formula	symmetry	system	functional	remark	result
CH3CH2I* dissociation to CH2CH2I* + H* on C2H5/Ru(0001) with 4.9 C2H5 species/nm²	-	1.02 nm² cell	RPBE//rev-vdW-DF2	the layer has a lower arrangement that the search missed; the barrier may be too high, as the path starts above the reactants' lowest state; the search may have missed a lower arrangement of the layer; any barrier to entering the layer is left out	energy of the transition state relative to the gas-phase reactant 2.01 eV
cubic Y2O3	Ia-3	Bi on Y's site, on the Y site with 6 O neighbours at a mean 2.28 Å, net spin 1 μB at charge -1 and 0 μB at charge -2, in a metastable form at charge -2	r2SCAN + one-dimensional multiphonon theory with HSE06 coupling	one charge is never the lowest (negative U); such values missed their lab check badly, and real capture can be far faster	direct multiphonon capture cross-section at 300 K (electron capture at charge -1) 6.9e-18 cm²